InMg<sub>3</sub>O<sub>4</sub> (Pm-3m) by r2SCAN => E<sub>f</sub> -2.27 eV/atom
Mo<sub>2</sub>VHf<sub>2</sub>ScC<sub>6</sub> (R-3m) by r2SCAN => E<sub>f</sub> -0.61 eV/atom